With MACE-MPA-0 (machine-learned potential), we obtain for a neutral Si vacancy in Nb2VSi2 (P4/mbm) (30-atom cell, from the pure elements) a formation energy E<sub>f</sub> of 2.69 eV.

Calculations on PdRuF6 (R-3) with DFT (PBEsol) (remark: doubtful) yield a net magnetization of 0.00 μB/atom.

Calculations on Y<sub>2</sub>BiSbO<sub>8</sub> (Cmmm) with DFT-LDA (remark: doubtful: the gap is so narrow that the bands may be inverted) yield an electron effective mass of 0.27 m_e.

Calculations on WP<sub>2</sub> (C2/m) with DFT (PBEsol) yield a ΔH<sub>f</sub> of -0.48 eV per atom.

Calculations on hexagonal Pd<sub>2</sub>Ge with HSE06 hybrid DFT yield a calculated energy band gap of 0.00 eV.

With DFT (PBEsol), we obtain for La<sub>5</sub>RuSn<sub>2</sub>(010) surface (Pbam) (6.2 Å film) a vacuum work function of 2.90 eV.

Calculations on PbO(010) surface (P2<sub>1</sub>2<sub>1</sub>2<sub>1</sub>) (8.2 Å film) with DFT (PBEsol) yield a calculated energy band gap of 2.04 eV. Measurements on bulk PbO (tetragonal, P4/nmm) find a band gap of 1.9 eV (indirect).

Calculations on ordered MgZr<sub>0.5</sub>Ti<sub>0.5</sub>O<sub>3</sub> (R3) with r2SCAN meta-GGA (remark: doubtful) yield a directionally averaged hole effective mass (harmonic mean) of 3.019 m_e.

Calculations on TiSi(010) surface (Cmcm) (14.0 Å film) with vdW-DF2 yield a vacuum work function of 3.89 eV.

Calculations on S<sub>O</sub> (site 4 of 4) in Ba<sub>3</sub>Sr<sub>4</sub>O<sub>7</sub> (Immm) (1 in 14) with HSE06 hybrid DFT yield a calculated widest band gap in the vicinity of the Fermi level of 3.692 eV and a calculated ε(lowest unoccupied) − ε(highest occupied) of 3.692 eV.

Calculations on V<sub>2</sub>OF<sub>4</sub> (C2/c) with DFT (PBEsol) yield a ΔH<sub>f</sub> of -2.67 eV per atom.

Calculations on InGa2AlSe6 (C2/c) with DFT (PBEsol) (remark: doubtful: a label or description may not fit the structure that was computed) yield a volume per atom of 23.6 Å³ per atom.

With PET-OMAD-S (machine-learned potential), we obtain for a neutral W-on-Ta antisite in TaNb2WSe8 (Pmm2) (48-atom cell, from the pure elements) (remark: doubtful: it includes the strain energy of another functional's geometry) a formation energy E<sub>f</sub> of 0.76 eV.

Calculations on Na4UO5 (I4/m) with SevenNet-0 (machine-learned potential) yield a volume per atom of 13.8 Å³ per atom.

Calculations on neutral Vac<sub>Mg</sub> (next to 4 S) in MgZn<sub>2</sub>S<sub>2</sub>Se (P3m1) (48-atom cell, from the pure elements) with PET-OMat-S (machine-learned potential) yield a formation energy E<sub>f</sub> of 4.87 eV.

Calculations on Hf4ZrS5Se5 (Cm) with r²SCAN+D3(BJ) yield an a of 13.68 Å, a b of 3.701 Å and a c of 14.15 Å.

With r2SCAN meta-GGA, we obtain for Zr<sub>2</sub>PdGe<sub>2</sub>(100) surface (P4/mbm) (9.9 Å film) a mean nearest-neighbour distance of 2.625 Å, a geometric slab thickness excluding atomic radii of 8.792 Å and a shortest nearest-neighbor distance of 2.488 Å.

Calculations on Ba2SnTe3 (P-3m1) with r2SCAN meta-GGA yield a ΔH<sub>f</sub> of -1.45 eV per atom.

With PBEsol+DMFT, we obtain for neutral Vac<sub>Nb</sub> in NbMn<sub>4</sub>In (F-43m) (24-atom cell) a largest local d moment surviving at long times in the paramagnet of 3.311 μB and an instantaneous d-shell moment (maximum over sites) of 3.530 μB.

With DFT (PBEsol), we obtain for neutral In<sub>Cu</sub> (site 1 of 2) in ordered Cu<sub>3</sub>In<sub>0.5</sub>Ga<sub>0.5</sub> (P-6m2) (24-atom cell, from the pure elements) a formation energy E<sub>f</sub> of 0.92 eV.

Calculations on O substituting for N (site 2 of 3) in Nb3CN2 (P-6m2) (1 in 16) with r²SCAN+D3(BJ) yield a substitution energy E<sub>sub</sub> of -1.91 eV.

With HSE06 hybrid DFT, we obtain for RuIrCuAl (P4mm) (remark: doubtful: it includes the strain energy of another functional's geometry) a ΔH<sub>f</sub> of -0.22 eV per atom.

With vdW-DF, we obtain for Ir<sub>3</sub>Rh<sub>2</sub>(110) surface (I4/mmm) (5.7 Å film) a vacuum work function of 5.01 eV.

With Stillinger-Weber (force field), we obtain for Cd3Hg2S2Te3 (R3m) a bulk modulus B of 49 GPa.